Simulation summary

* CuAg2NiO4 (#10), -0.5% (001) biaxial strain: DFT (PBEsol) (remark: doubtful) volume per atom 11.3 A^3/atom
* Ru2YP2 (#129): r2SCAN meta-GGA ρ 7.416 g/cm3, average distance from each atom to its closest neighbor 2.484 Å, unit cell dimension a 4.138 Å, c 9.233 Å, average Ru-site bond length (first coordination sphere) 2.359 Å
* BiYO3 (#164): r2SCAN meta-GGA formation energy -2.53 eV atom⁻¹
* V4Co3MgO12 (#204): BEEF-vdW largest local magnetic moment (spin contribution) 1.504 Bohr magnetons
* Ni2Co4Ir (#160), -3% (0001) biaxial strain: DFT (PBEsol) volume per atom 10.7 A^3/atom
* TiFe4Al8 (I4/mmm), at 5 GPa: DFT (PBEsol) bulk modulus K 161 GPa
* Na2H4ScO4Cl (P4/nmm): DD-r2SCANH calculated direct gap E_g,dir 8.595 eV
* In4GeP2Te (#121): DFT (PBEsol) formation energy -0.12 eV atom⁻¹
* VGe2 (P6222), +1% biaxial strain in the (0001) plane: optB86b-vdW calculated energy gap 0.00 eV
* Hg2PdHf (#123): PET-OMat-S (machine-learned potential) (remark: without LO-TO splitting) highest-frequency Γ mode without LO–TO splitting 119 cm^-1
* ordered MgGeSe1.5Te1.5 (#8), -1% (001) biaxial strain: rev-vdW-DF2 volume per atom 26.6 A^3/atom
* Gd3HfO (P-4m2): DFT (PBEsol) density of states within about 0.4 eV of the Fermi energy 1.028 states/eV per atom, Voigt–Reuss–Hill shear modulus 43.53 GPa, isotropic Young's modulus in the Voigt–Reuss–Hill (VRH) scheme 110.9 GPa, c11 124.2 GPa, c12 59.75 GPa, c13 60.80 GPa
* copper(I) hexafluoroantimonate (#225): SCAN (remark: doubtful: it includes the strain energy of another functional's geometry) formation energy -2.13 eV atom⁻¹
* C4H4O2 (P21), at 0.5 GPa: HSE06+D3 calculated energy gap 4.99 eV
* ZnCa3 (#63): DFT (PBEsol) formation energy -0.11 eV atom⁻¹
* CH7N7O4 (#7), +2.4% (001) biaxial strain: rVV10 (remark: doubtful) conduction-band effective mass 7.68 m_0
* Ru4Nb4CN3 (#107): r2SCAN meta-GGA density of states within about 0.4 eV of the Fermi energy 0.606 states/eV per atom
* Al2PtCo3Ir2 (#47), (001) in-plane biaxial strain of +1%, no out-of-plane cell relaxation: DFT (PBEsol) density of states within about 0.2 eV of the Fermi energy 1.194 states/eV per atom, spin polarisation in the vicinity of the Fermi level -36.08 %, largest local magnetic moment (spin contribution) 1.624 Bohr magnetons, strain-induced change in total energy 3.839 meV/atom, mean in-plane normal stress in the tension-positive convention 4.670 GPa
* Al2ScLaO6 (#164), +1% strain applied along the [11-20] axis: optB88-vdW volume per atom 12.2 A^3/atom
* SnPtZn (#216): HSE06 hybrid DFT formation energy -0.57 eV atom⁻¹
* PbHgF6 (#148): DFT (PBEsol) volume per atom 16.3 A^3/atom
* ordered SnS0.75Te0.25 (#38), +1.6% (100) biaxial strain: r2SCAN meta-GGA longest S–neighbour distance in the first coordination sphere 3.388 Å
* MnTi2Se4 (C2/m), spins parallel: WC density of states within about 0.4 eV of the Fermi energy 0.543 states/eV per atom, spin polarisation in the vicinity of the Fermi level -20.24 %, largest local magnetic moment (spin contribution) 3.795 Bohr magnetons
* Sb4S3 (#166), -2% (0001) biaxial strain: r2SCAN+rVV10 volume per atom 26.5 A^3/atom